{"formula": "Ag2F18Hg2Ti", "sg": "P-3", "xc": "r2SCAN+rVV10", "net magnetic moment [μB per atom]": 0.00}
{"formula": "KNbO6Te (1 1 0)", "sg": "P4_1", "xc": "DFT (r2SCAN)", "surface energy [J/m²]": 1.20}